Simulation summary

monoclinic Cu₂SiS₃ by HSEsol -> total magnetic moment per atom 0.00 μ_B/atom
Mo₂ReO₆ in P4₂/mnm by r²SCAN -> total magnetic moment per atom 0.00 μ_B/atom
GeP in P3m1 by r2SCAN+D4 -> total magnetic moment per atom 0.00 μ_B/atom
Ni₁₀Cu₃Al₇ in R-3m by PBE -> total magnetic moment per atom 0.00 μ_B/atom
YAlF₆ in R-3 by r2SCAN0 -> total magnetic moment per atom 0.00 μ_B/atom
Gd₂Th₅O₁₃ in P1 by r²SCAN -> total magnetic moment per atom 0.00 μ_B/atom
KTcCuH₉ in Amm2 by r²SCAN -> total magnetic moment per atom 0.00 μ_B/atom
LiScO₂ in I4₁/amd by PBE -> total magnetic moment per atom 0.00 μ_B/atom
CaSn(BO3)2 in P-31c by r²SCAN -> total magnetic moment per atom 0.00 μ_B/atom
Ba₂NiCoO₅ in C2 by r²SCAN -> total magnetic moment per atom 0.00 μ_B/atom
Ti₂NbRu in P4/mmm by PBEsol -> total magnetic moment per atom 0.00 μ_B/atom
Ti₂I₃Cl₃ in Cm by r2SCAN+U (remark: the magnetic order is undecided) -> total magnetic moment per atom 0.25 μ_B/atom
Os₂WGe in Fm-3m by r²SCAN -> total magnetic moment per atom 0.00 μ_B/atom
beta-GaO(OH) in Pmn2₁ by r2SCAN+D4 -> total magnetic moment per atom 0.00 μ_B/atom
FeAuF₆ in R-3 by r2SCAN+U -> total magnetic moment per atom 0.38 μ_B/atom
Hf₃CO₄ in R-3m by r²SCAN -> total magnetic moment per atom 0.00 μ_B/atom
Bi2NBr2F in Pm by r2SCAN+rVV10 -> total magnetic moment per atom 0.00 μ_B/atom
Tl₂PdBr₅Cl in I4 by r2SCAN+rVV10 -> total magnetic moment per atom 0.00 μ_B/atom
LuSc₂Te₂Br₅ in P-1 by r2SCAN+D4 -> total magnetic moment per atom 0.00 μ_B/atom
Mg₃ZrCu₂Hg₂ in P4mm by r²SCAN -> total magnetic moment per atom 0.00 μ_B/atom
RbMn₂SbS in I4mm by r²SCAN -> total magnetic moment per atom 0.00 μ_B/atom
K₂O₂ in Cmce by r2SCAN+rVV10 -> total magnetic moment per atom 0.00 μ_B/atom
NaCo₂MnO₆ in P1 by r2SCAN+U -> total magnetic moment per atom 0.20 μ_B/atom
NaCl-type RbI by r²SCAN -> total magnetic moment per atom 0.00 μ_B/atom
Li₂ZnTiO₄ in P2₁ by r²SCAN -> total magnetic moment per atom 0.00 μ_B/atom
RaMg₂FeH₈ in P-3m1 by r²SCAN -> total magnetic moment per atom 0.00 μ_B/atom
BaAl2Ge2 in P-3m1 by r²SCAN -> total magnetic moment per atom 0.00 μ_B/atom
GaAlS₃ in Cc by r²SCAN -> total magnetic moment per atom 0.00 μ_B/atom
RbZnIn₂P₃ in Ama2 by r²SCAN -> total magnetic moment per atom 0.00 μ_B/atom
Mo2RuSb7 in I4/mmm by r²SCAN -> total magnetic moment per atom 0.00 μ_B/atom
In2Te3 in Imm2 by r²SCAN -> total magnetic moment per atom 0.00 μ_B/atom
wurtz-stannite Ag₂HgGeS₄ by r²SCAN -> total magnetic moment per atom 0.00 μ_B/atom